{"compound": "orthorhombic ordered V3W0.5Mo0.5", "space_group": "Amm2", "system": "Mo-site Ta, 1 in 4", "method": "HSE03", "density of states within about 0.4 eV of the Fermi energy [states/eV per atom]": 1.018}
{"compound": "orthorhombic Ca3Ga2Ge2", "space_group": "Immm", "system": "neutral vacant Ge site, 35-atom cell, from the pure elements", "method": "DFT-r2SCAN", "formation energy [eV]": 2.5}
{"compound": "trigonal ordered InP0.5Sb0.5", "space_group": "P3m1", "system": "neutral vacant Sb site (site 1 of 3), 36-atom cell, from the pure elements", "method": "DFT (LDA)", "remark": "doubtful: it includes the strain energy of another functional's geometry", "formation energy [eV]": 2.1}
{"compound": "cubic Mn2CoAl", "space_group": "F-43m", "system": "Co-site Sn, 1 in 8", "method": "r2SCAN+rVV10", "remark": "doubtful: the moment doesn't fit the electron count, so bands are partly filled on this k-mesh", "net spin magnetization integrated over the cell [μB]": 68.74, "maximum local spin moment [μB]": 3.875}
{"compound": "rhombohedral PtPd2Te6", "space_group": "R-3", "system": "(10-10) surface plane, 8.1 Å film", "method": "HISS", "E_vac − EF [eV]": 5.0}
{"compound": "nine-layer rhombohedral BaRuO3", "system": "O-site N (site 1 of 2), 1 in 18", "method": "DFT-r2SCAN", "substitutional energy [eV]": 2.3}
{"compound": "rhombohedral KInSbH", "space_group": "R3m", "system": "(11-20) surface plane, 6.8 Å film", "method": "DFT-r2SCAN", "surface formation energy [J/m²]": 0.4}
{"compound": "orthorhombic Ta2O5", "space_group": "Pmmn", "system": "Ta-site Y, 25% Y", "method": "DFT-HSE06", "calculated widest band gap in the vicinity of the Fermi level [eV]": 3.082, "calculated highest occupied to lowest unoccupied eigenvalue gap [eV]": 3.082, "experiment": "undoped Ta2O5 (phase not stated): band gap 4.2 eV (300 K)"}
{"compound": "tetragonal Ti3MoCo2", "space_group": "P4/mmm", "system": "(101) surface plane, 5.7 Å film", "method": "r2SCAN+rVV10", "density of states within about 0.2 eV of the Fermi energy [states/eV per atom]": 1.084}
{"compound": "rhombohedral La2Rh3Ni", "space_group": "R-3m", "system": "Rh-site Co, 1 in 12", "method": "DFT-r2SCAN", "substitutional energy [eV]": 1.4}
{"compound": "ThAsS", "space_group": "P4/nmm", "system": "(101) surface, 7.2 Å film", "method": "DFT-HSE06", "remark": "doubtful: it includes the strain energy of another functional's geometry", "surface formation energy [J/m²]": 0.9}
{"compound": "orthorhombic Hf2N", "space_group": "Pnnm", "system": "(001) surface plane, 6.4 Å film", "method": "LDA+SOC", "calculated band gap Eg [eV]": 0.0}
{"compound": "monoclinic Mg2Cd2S3Se", "space_group": "Cm", "system": "(010) surface plane, 10.3 Å film", "method": "PBEsol+D3(BJ)", "remark": "doubtful: it includes the strain energy of another functional's geometry", "surface formation energy [J/m²]": 0.7}
{"compound": "orthorhombic CaMgFe6O10", "space_group": "Amm2", "method": "DFT-r2SCAN", "net spin moment [μB/atom]": 1.6}
{"compound": "tetragonal ZrTaV2Ge2", "space_group": "P4mm", "system": "Zr-site Hf, 1 in 4", "method": "DFT-r2SCAN", "lattice parameter a [angstrom]": 3.639, "unit-cell edge length c [angstrom]": 7.198, "⟨dNN⟩ (dopant site, 5-fold coordination) [angstrom]": 2.704, "change in average atomic volume [%]": -0.329}
{"compound": "M'-type YTaO4", "system": "Y-site Sr, 1 in 4", "method": "optB88-vdW", "remark": "doubtful: it includes the strain energy of another functional's geometry", "substitutional energy [eV]": 4.4}
{"compound": "triclinic HfH2Se2", "space_group": "P-1", "system": "neutral vacant Se site, 35-atom cell", "method": "vdW-DF-cx", "remark": "doubtful", "net spin magnetization integrated over the cell [μB]": 0.261, "maximum local spin moment [μB]": 0.037}
{"compound": "tetragonal KLi2SbSe4", "space_group": "I-42m", "method": "DFT-PBEsol", "volume per atom [Å3/atom]": 27}
{"compound": "monoclinic NaAg3Te4O14", "space_group": "C2/m", "method": "DFT-r2SCAN", "average distance from Ag to its 2 nearest neighbors [angstrom]": 2.420, "average distance from Na to its 2 nearest neighbors [angstrom]": 2.298}
{"compound": "tetragonal zircon BiVO4", "space_group": "I41/amd", "system": "S substituting for O, 1 in 24", "method": "DFT-HSE06", "unit-cell edge length c [angstrom]": 6.474, "average distance from the dopant site to its nearest neighbor [angstrom]": 2.129, "change in average atomic volume [%]": 6.809}
{"compound": "triclinic Hf3Zr2C3N2", "space_group": "P1", "system": "neutral vacant Hf site (site 3 of 3), 30-atom cell", "method": "HSE12s", "density of states within about 0.4 eV of the Fermi energy [states/eV per atom]": 0.105}
{"compound": "tetragonal CrCo4Ga3", "space_group": "P4/mmm", "method": "MACE-MPA-0 (machine-learned potential)", "C44 [GPa]": 112.3, "Voigt-Reuss-Hill Poisson ratio ν_VRH": 0.323}
{"compound": "monoclinic SiSe2", "space_group": "P21/c", "method": "optB86b-vdW", "calculated widest band gap in the vicinity of the Fermi level [eV]": 2.301, "calculated highest occupied to lowest unoccupied eigenvalue gap [eV]": 2.301, "experiment": "SiSe2 (phase not stated): band gap 2.4 eV"}
{"compound": "monoclinic Cs2NbBr2I4", "space_group": "C2/m", "method": "PBEsol+DMFT", "max. long-lived d moment (PM state) [μB]": 0.973, "largest instantaneous d-shell magnetic moment [μB]": 1.721}
{"compound": "orthorhombic ScOBr", "space_group": "Pmmn", "system": "2D form, 3 layers", "method": "SCAN+rVV10", "calculated minimum vertical band gap [eV]": 3.905}
{"compound": "monoclinic HfVO4", "space_group": "P21/c", "system": "(010) surface plane, 7.7 Å film", "method": "HISS", "maximum local spin moment [μB]": 1.604}
{"compound": "cubic YAl4Sn", "space_group": "F-43m", "system": "neutral vacant Sn site, 48-atom cell", "method": "HISS", "density of states within about 0.4 eV of the Fermi energy [states/eV per atom]": 0.479}
{"compound": "Nb2W4PtAl", "space_group": "Pm", "method": "PET-OMat-S (machine-learned potential)", "transverse wave speed cT in a polycrystalline solid [km/s]": 2.610, "Debye temperature from elastic wave velocities [K]": 342.1}
{"compound": "tetragonal UFe2Si2", "space_group": "I4/mmm", "method": "DFT-r2SCAN", "density of states within about 0.2 eV of the Fermi energy [states/eV per atom]": 0.700, "spin polarization near the Fermi level [%]": 34.43, "maximum local spin moment [μB]": 2.107}
{"compound": "trigonal InGa2PAs2", "space_group": "P3m1", "system": "P-site Se (site 2 of 2), 1 in 8", "method": "DFT (LDA)", "calculated highest occupied to lowest unoccupied eigenvalue gap [eV]": 0.000}
{"compound": "AgCu2Al", "space_group": "P4mm", "system": "(110) surface, 10.9 Å film", "method": "DFT (LDA)", "E_vac − EF [eV]": 4.9}
{"compound": "tetragonal Ti2RuNi2Al5", "space_group": "P4/mmm", "system": "(101) surface plane, 11.4 Å film", "method": "HISS", "E_vac − EF [eV]": 3.8}